- Si-I, nearest-neighbor v_Si–F_i pair, charge -1, spin 1, about C3v symmetry, nucleus: F with 1 Si at 1.63 Å, part of the defect, 2.82 Å from the atom with the most spin: r2SCAN on HSE06 geometries net spin on the atom (in its Voronoi cell) 0.063 electrons